r2SCAN meta-GGA predicts that WIr2Al (space group P4/mmm) has a formation energy of -0.66 eV per atom. DFT (PBEsol) predicts that Ag2SiSe3(010) surface (space group Cmc21) (film thickness 10.8 Å) has a theoretical minimum direct energy gap of 0.996 eV. PET-OMat-S (machine-learned potential) predicts that LiGeBiTe3 (space group P3m1) has a V/N of 29.4 Å³/atom. HISS predicts that MgCu2SiSe3Te(010) surface (space group Cm) (film thickness 4.1 Å) has a valence band maximum below the vacuum level of 6.25 eV. HSE06 hybrid DFT gives Ag2CdSnTe2SSe (space group P1) a median energy of optical excitations of 4.945 eV and an excess enthalpy over a mechanical mixture of Cm Ag2CdSnS3Se and Cm Ag2CdSnTe3Se of 7.674 meV per atom. DFT (PBEsol) predicts that the neutral point defect Br_Bi in Sr4BiTe2Br (space group I4/mmm) (32 atoms/cell) has a theoretical largest energy gap near the Fermi level of 0.849 eV and a theoretical energy gap between occupied and unoccupied states of 0.000 eV. DFT-LDA predicts that delta-Pd2Al3(11-20) surface (space group P-3m1) (film thickness 4.2 Å) has a work function φ of 4.87 eV. r²SCAN+rVV10 predicts that cobalt(II) fluorosulfate (CoS2O6F2) (space group P-3) has a maximum local spin moment of 2.687 Bohr magnetons. CHGNet 0.3.0 (machine-learned potential) gives Pb2UCoO6 (space group Fm-3m) a V/N of 14.3 Å³/atom. r²SCAN+SOC gives VPtB(001) surface (space group Cmcm) (film thickness 5.8 Å) a work function φ of 4.33 eV. r2SCAN meta-GGA predicts that Bi substituting for Sn in Ta6CoSn2 (space group P31m) (1 in 6) has a ΔE_sub of 1.27 eV. DFT-LDA gives Ca2PbI6 (space group P-31m) a C13 of 12.87 GPa, a C33 of 27.25 GPa, a C44 of 9.32 GPa and a Poisson's ratio (Voigt–Reuss–Hill average) of 0.292.